Simulation summary

CaCu$_{2}$SiSe$_{3}$Te (Ama2, orthorhombic) | rMS-RPBEl (remark: doubtful: it includes the strain energy of another functional's geometry) | configurational energy relative to the ordered Cm structure containing 54% unlike pairs: 6.146 meV per atom